formula	case	theory	remark	E_mix (reference: GeSb2Te4 and SnSb2Te4 sheets of the same type) [meV per atom]
SnGe2Sb6Te12	2D slab	PBE	doubtful: the cell and its end members may not have kept one structure	2.742